Calculated properties

* AgSr8Zn (Cmmm): r2SCAN D(E) averaged from about 0.4 eV below to about 0.4 eV above EF 1.049 states/eV per atom, Voigt–Reuss–Hill shear modulus 9.63 GPa, isotropic Young's modulus in the Voigt–Reuss–Hill (VRH) scheme 24.08 GPa, ΔH_mix relative to Sr4Zn (I4/mmm) and Sr4Ag (I4/mmm) 5.349 meV atom⁻¹, ν (Hill average) 0.250, longitudinal wave velocity of the polycrystalline aggregate 2.985 km/s
* InPd2RhSn2Y3 (Amm2), (010) surface plane, thickness t = 6.6 Å: PBEsol+DMFT calculated Eg 0.0 eV
* RhTi3 (Cmcm), (001) surface plane, thickness t = 17.5 Å: PBEsol WF 4.3 eV
* N5Ti4 (I4/m), (100) surface plane, thickness t = 6.6 Å: HSE06 calculated Eg 0.0 eV